Simulation summary

Crystal	System	Theory	Remark	Bader charge of the attacked Si [e]	Bader charge of the leaving C [e]	Bader charge of the molecule's S [e]	Bader charge of the transferred H [e]
H-free amorphous silicon oxycarbide with 9 at.% C (Si42C10O64 model)	reaction Si-C + H2S → Si-SH + H-C of one molecule with one Si-C bond, final state for a typical Si–C bond (1.88 Å), Si coordinated by 2 O and 2 C, leaving C coordinated by 4 Si, angles to the bond 87°, 109° and 139°	r2SCAN+rVV10	the glass is a bond-switching model	2.89	-2.23	-0.57	0.08